Computed values

| Compound | Case | Method | Ground-state spin multiplicity |
|---|---|---|---|
| gaseous Nb(NtBu)(OH)⁺ | cation of: (tert-butylimido)(hydroxo)niobium | ωB97M-V//ωB97X-D3(BJ) | 2 |